Q: What does HSE give for orthorhombic FeLaSi3 (Fmm2)?
A: The density of states within about 0.4 eV of the Fermi level is 0.318 states/eV per atom.

Q: What does rVV10 give for cubic GeF4 (I-43m) (under 3 GPa)?
A: The computed band gap is 4.50 eV.